rev-vdW-DF2 gives an ordered monolayer of the thiol C6HF5S (R-SH → RS* + H*, R = pentafluorophenyl, H* on a surface anion) on bare AlN(101̄0) surface (2.59 molecules per nm², 2 per cell) (remark: this kind of calculation missed its lab check) a monolayer thickness d between the uppermost atoms of the uncoated substrate and of the molecules, neglecting H of 5.4 Å.

rev-vdW-DF2 gives an ordered monolayer of the sulfonic acid C6H6O3S (R-SO3H → RSO3* + H*, R = phenyl, H* on a surface anion) on bare m-ZrO₂(1̄11) surface (2.25 molecules per nm², 1 per cell) (remark: this kind of calculation missed its lab check) a monolayer thickness d between the uppermost atoms of the uncoated substrate and of the molecules, neglecting H of 3.4 Å.

rev-vdW-DF2 gives an ordered monolayer of the alkene C12H7F17 (Ge-H* + R-CH=CH2 → Ge-CH2CH2R*, R = 1H,1H,2H,2H-perfluorodecyl) on hydrogen-terminated germanium (111) surface with a single hydrogen atom on every outermost germanium atom (2.89 molecules per nm², 2 per cell) (remark: this kind of calculation missed its lab check) a monolayer thickness d between the uppermost atoms of the uncoated substrate and of the molecules, neglecting H of 13.1 Å.

rev-vdW-DF2 gives an ordered monolayer of the sulfonic acid C4H10O3S (R-SO3H → RSO3* + ½ H2, R = butyl) on bare Ag(111) surface (3.97 molecules per nm², 2 per cell) (remark: this kind of calculation missed its lab check) a monolayer thickness d between the uppermost atoms of the uncoated substrate and of the molecules, neglecting H of 6.8 Å.

rev-vdW-DF2 predicts that an ordered monolayer of the sulfonic acid C10H5F17O3S (R-SO3H → RSO3* + ½ H2, R = 1H,1H,2H,2H-perfluorodecyl) on bare Co(0001) surface (2.72 molecules per nm², 1 per cell) (remark: this kind of calculation missed its lab check) has a monolayer thickness d between the uppermost atoms of the uncoated substrate and of the molecules, neglecting H of 13.1 Å.

rev-vdW-DF2 gives an ordered monolayer of the carboxylic acid C19H38O2 (R-COOH → RCOO* + ½ H2, R = octadecyl) on bare ZrN(100) surface (3.82 molecules per nm², 2 per cell) (remark: this kind of calculation missed its lab check) a monolayer thickness d between the uppermost atoms of the uncoated substrate and of the molecules, neglecting H of 18.6 Å.